Ba2AuO2Cl in R-3m | N12 | conduction-band effective mass 0.75 m_e
rhombohedral ordered In₀.₅Ga₂.₅BSb₄ in R3m, rhombohedral | MACE-MPA-0 (machine-learned potential) | ΔHf 0.1 eV/atom